crystal	space group	method	remark	result
AlSb/AlAs0.25Sb0.75 (substrate: GaSb(001))	-	HSE06 with spin–orbit coupling	-	conduction band step from the first layer to the second layer -0.183 eV; valence band step from the second layer to the first layer 0.107 eV; computed Eg(first layer) 1.46 eV; computed Eg(second layer) 1.38 eV
GeO2 (100) [P4_2/mnm]/FeSi (100) [P2_13] interface	-	r2SCAN+rVV10	-	separation work 1.87 J/m²; closest atomic contact across the interface 1.65 angstrom; potential step due to the interface dipole 1.44 eV
Ni (001) deposited on SiO2 (0001) (quartz type)	-	r2SCAN+rVV10	-	interfacial distance 2.84 angstrom
tricopper silicide (Cu3Si)	P6_3/mmc	r2SCAN	-	volume per atom 12 Å³/atom
FeCo (110) [Pm-3m]/BaZrO3 (100) [Pm-3m] interface	-	r2SCAN+rVV10	this method failed a lab check: work of separation	separation work 1.71 J/m²
ordered In0.25Ga0.25Al0.5N	Pmn2_1	HSE06	-	computed energy band gap 3.4 eV
V3P	I-4	r2SCAN	-	total magnetic moment per atom 0.0 Bohr magnetons per atom
NdGaO3 (110) [Pnma]/Nb2O5 (100) [C2/c] interface	-	r2SCAN+rVV10	-	separation work 1.77 J/m²; closest atomic contact across the interface 2.09 angstrom; potential step due to the interface dipole -1.79 eV
Hf3Zr3TaOs2	I4mm	r2SCAN	-	shear modulus G 65 GPa; E 168 GPa
ZrN (100) [Fm-3m] on ZnS (100) [F-43m], fit 2	-	r2SCAN+rVV10 with HSE06 band edges	this method failed a lab check: a barrier's change between two metals on one substrate	n-type SBH 0.0739 eV; p-type SBH 3.33 eV
MgInF3	Pm-3m	r2SCAN+rVV10	-	crystallographic density Dx 4.89 g/cc; formation energy with respect to competing phases 93 meV atom⁻¹; cohesive energy 4.41 eV/atom
P42/mnm RuO2(100) on Cmcm CaAg(010), fit 2	-	r2SCAN+rVV10	-	separation work 2.64 J/m²; closest atomic contact across the interface 2.20 angstrom; work function difference (film minus the substrate) 3.05 eV
SnS monolayer in contact with Sc (0001)	-	r2SCAN+rVV10 with HSE06 band edges	the sheet didn't stay whole; this method failed a lab check: a barrier's change between two contacts, against spectra	n-type SBH 0.942 eV; p-type SBH 1.20 eV
monolayer arsenene on TiSe2	-	r2SCAN+rVV10	-	work of separation without relaxation 0.307 J/m²; interlayer distance 3.14 angstrom; contact work function 5.54 eV; vacuum-level shift ΔE_vac upon sheet adsorption -0.272 eV
Fm-3m Xe(110) on F-43m GaSb(110)	-	r2SCAN+rVV10 with HSE06 band edges	-	valence band step from the substrate to the film -3.76 eV; conduction band step from the substrate to the film 2.60 eV
Er/GaSb (110) Schottky junction	-	r2SCAN with HSE06 band edges	this method failed a lab check: a barrier's change between two contacts on one III–V crystal; this method failed a lab check: a barrier's change between two nitrides or other such compounds on Si or Ge; 4f levels left out	n-type SBH 0.309 eV; p-type SBH 0.228 eV
F-43m ZnS(110) on Pnma CaTiO3(100)	-	r2SCAN+rVV10	-	separation work 1.12 J/m²; closest atomic contact across the interface 2.01 angstrom; potential step due to the interface dipole 1.47 eV
Ta on InAs(110)	-	r2SCAN with HSE06 band edges	this method failed a lab check: a barrier's change between two contacts on one III–V crystal; this method failed a lab check: a barrier's change between two nitrides or other such compounds on Si or Ge	n-type SBH -0.235 eV; p-type SBH 0.484 eV
P21/m Pt6Si5(001) on I4/mmm NbGa3(101)	-	r2SCAN+rVV10	-	separation work 3.05 J/m²; closest atomic contact across the interface 2.39 angstrom; work function difference (film minus the substrate) 0.613 eV
W (110) deposited on ZrO2 (001) (baddeleyite type)	-	r2SCAN+rVV10 with HSE06 band edges	-	n-type SBH 1.15 eV
TiIr3 (110) [Pm-3m]/SnO2 (110) [P4_2/mnm] interface	-	r2SCAN+rVV10	this method failed a lab check: work of separation	separation work 2.13 J/m²
TiH2 (101) [I4/mmm] on AlGaN2 (010) [Pmc2_1] [wurtzite (10-10)]	-	r2SCAN+rVV10 with HSE06 band edges	this method failed a lab check: a barrier's change between two metals on one substrate	n-type SBH 1.84 eV; p-type SBH 2.55 eV
In0.25Ga0.75As0.6875Sb0.3125/In0.125Al0.625Ga0.25As0.3125Sb0.6875 (substrate: InP(001))	-	HSE06 with spin–orbit coupling	-	conduction band step from the first layer to the second layer 0.727 eV; valence band step from the second layer to the first layer -0.0486 eV; computed Eg(first layer) 0.550 eV; computed Eg(second layer) 1.23 eV
HfSi on BeTe(001)	-	r2SCAN with HSE06 band edges	this method failed a lab check: a barrier's change between two contacts on one III–V crystal; this method failed a lab check: a barrier's change between two nitrides or other such compounds on Si or Ge	n-type SBH 1.82 eV; p-type SBH 0.587 eV
In0.375Ga0.625N/In0.3125Ga0.6875N on In0.375Ga0.625N(10−10)	-	HSE06 with spin–orbit coupling	this method failed a lab check: barrier for holes	valence band step from the second layer to the first layer -0.0463 eV
Gd2BiO2 (001) [I4/mmm] on NaCl (100) [Fm-3m], fit 2	-	r2SCAN+rVV10 with HSE06 band edges	this method failed a lab check: a barrier's change between two metals on one substrate; 4f levels left out	n-type SBH 3.99 eV; p-type SBH 2.70 eV
InGaTeO6	P321	r2SCAN+rVV10	-	bulk modulus B 187 GPa
Fe5Co4Al	P4/nmm	r2SCAN	-	crystallographic density Dx 7.84 g/cc; formation energy with respect to competing phases 0 meV atom⁻¹; cohesive energy 4.84 eV/atom; total DOS at the Fermi energy 0.27 per eV per atom
RbCl (100) [Fm-3m]/BaSe (100) [Fm-3m] interface	-	r2SCAN+rVV10	-	separation work 0.546 J/m²; closest atomic contact across the interface 3.28 angstrom; potential step due to the interface dipole -0.482 eV
HfSSe/MoSeTe vdW heterojunction	-	r2SCAN+rVV10 with HSE06 band edges	unreliable, as it has next to no gap	conduction band step from the bottom layer to the top layer -1.28 eV
PtTa/a-HfSiO4 gate stack	-	r2SCAN	a learned potential made the glass; this method failed a lab check: effective work function on HfO₂	effective work function 4.50 eV
Fm-3m NaF(100) on P63mc ZnO(10-10)	-	r2SCAN+rVV10 with HSE06 band edges	-	valence band step from the substrate to the film -3.07 eV; conduction band step from the substrate to the film 3.24 eV